Simulation summary

H-covered Si(111) with one adatom bound to each topmost Si, etch step H2O2(g) → H2O (near the surface, with no covalent bond to it) + O (on a further Si and a further H), with the surface's Si-H parted (the first reaction of H2O2 near the Si-Si back bond of (*Si)Si(OH)3; once the site has reacted with 2 H2O), periodic slab with a lateral area of 1.15 nm² by transition-state theory on RPBE//r²SCAN+rVV10 (remark: r2SCAN+rVV10 missed its lab check on barriers; another bond may react more easily) => log10 of the rate of crossing the barrier in s⁻¹ (from the gas at 1 Torr, per free site, 25 °C) -7.3, log10 of the rate of crossing the barrier in s⁻¹ (from the gas at 1 Torr, per free site, 250 °C) -3.7, log10 of the rate of crossing the barrier in s⁻¹ (from the gas at 1 Torr, per free site, 600 °C) -1.7, log10 of the rate constant of crossing the barrier in s⁻¹ (from the adsorbed state, 25 °C) 1.7